{"compound": "Σ53 (720)[001] symmetric tilt grain boundary in fcc Ir", "method": "DFT (r2SCAN)", "min. Ir-Ir interatomic distance, d_min [Å]": 2.34}